{"compound": "monoclinic BaSr3Ag4Sb4", "space_group": "C2/m, No. 12", "method": "DFT (PBEsol)", "formation energy from the elements [eV/atom]": -0.77}